{"formula": "alpha-cristobalite SiO2 (101) surface carrying 4.9 × 10¹⁴ single silanols/cm²", "case": "band of the Si-O stretch of OH bonded to Si (mixed with the motion of the slab's own bonds; the higher in wavenumber of 2 such; one mode per cell) at the reacting site after the step O-H* + Mo(NtBu)2(NMe2)2 → O-Mo(NtBu)2(NMe2)* + HNMe2, supercell cross-section 1.6 nm²", "xc": "PBEsol", "remark": "not checked against measurements; the product may have lower forms", "infrared intensity (per cell, field normal to the surface) [km/mol]": 41}